Task: estimate the rMGGAC result for Hg3BeS4 (#215).
Answer: direction-averaged hole mass m_h (harmonic mean) 0.953 m₀ and median photon energy of the optical transitions 6.052 eV

Q: What does DFT (PBEsol) give for ordered Ga0.5Al0.5As (#8)?
A: The direction-averaged hole mass m_h (harmonic mean) is 0.181 m₀.

Q: What does DFT (PBEsol) give for Al2MgSe2Te2 (#5) (remark: doubtful)?
A: The direction-averaged hole mass m_h (harmonic mean) is 0.376 m₀.

Q: What does DFT (PBEsol) give for BaB2HfO6 (R-3)?
A: The direction-averaged hole mass m_h (harmonic mean) is 3.773 m₀, the polycrystalline shear modulus in the Voigt-Reuss-Hill approximation is 41.64 GPa, the VRH-averaged elastic modulus E is 109.7 GPa, the single-crystal elastic constant C11 is 252.2 GPa and the single-crystal elastic constant C12 is 76.64 GPa.

Task: estimate the r2SCAN+rVV10 result for ordered Ba0.5SrCa0.5SnTiO6 (#160).
Answer: direction-averaged hole mass m_h (harmonic mean) 1.205 m₀

Task: estimate the r2SCAN meta-GGA result for ferroelectric lithium tantalate (#161) (+1% uniaxial strain along [1-100]) (remark: doubtful).
Answer: direction-averaged hole mass m_h (harmonic mean) 2.311 m₀

Task: estimate the DFT (PBEsol) result for AlGa5YN7 (#160).
Answer: direction-averaged hole mass m_h (harmonic mean) 1.115 m₀

Q: What does r2SCAN+rVV10 give for WSeBr2I2 (#1) (remark: doubtful)?
A: The direction-averaged hole mass m_h (harmonic mean) is 1.467 m₀.

Q: What does TASK give for SrB2PtO6 (#148) (-1.2% biaxial strain in the (0001) plane)?
A: The direction-averaged hole mass m_h (harmonic mean) is 2.387 m₀.

Q: What does DFT (PBEsol) give for calcite-type iron borate (+2% uniaxial strain along [0001], other dimensions held)?
A: The direction-averaged hole mass m_h (harmonic mean) is 0.858 m₀, the max. atomic spin moment m_s is 3.831 Bohr magnetons, the strain energy per atom is 2.229 meV atom⁻¹ and the tension-positive uniaxial stress is 4.378 GPa.
Measurements on unstrained FeBO3 (R-3c) find an ordered moment of 4.7 μB (for Fe, 77 K).

Task: estimate the HSE06 hybrid DFT result for Sr2GeS3 (#15).
Answer: direction-averaged hole mass m_h (harmonic mean) 1.149 m₀

Task: estimate the r2SCAN meta-GGA result for BAlN2 (#29) (-3% biaxial strain in the (001) plane).
Answer: direction-averaged hole mass m_h (harmonic mean) 0.740 m₀, strain energy per atom 30.95 meV atom⁻¹ and mean in-plane stress σ_∥ (positive = tensile) -21.68 GPa

Task: estimate the TASK result for InTlF6 (#148) (on the lattice of TlGaF6) (remark: doubtful).
Answer: direction-averaged hole mass m_h (harmonic mean) 1.963 m₀

Q: What does TPSS give for cubic CaSiO3 perovskite (Pm-3m) (-0.75% biaxial strain in the (001) plane)?
A: The direction-averaged hole mass m_h (harmonic mean) is 0.895 m₀.

Task: estimate the rVV10 result for C8H4P2 (P21/c) (remark: doubtful: it relaxed to a cell whose proportions differ from the given one's by over 8%).
Answer: direction-averaged hole mass m_h (harmonic mean) 1.373 m₀

Q: What does DFT-LDA give for Al3P2As (#156)?
A: The direction-averaged hole mass m_h (harmonic mean) is 0.310 m₀, the polycrystalline shear modulus in the Voigt-Reuss-Hill approximation is 45.14 GPa, the VRH-averaged elastic modulus E is 115.1 GPa, the single-crystal elastic constant C11 is 154.3 GPa and the single-crystal elastic constant C12 is 55.48 GPa.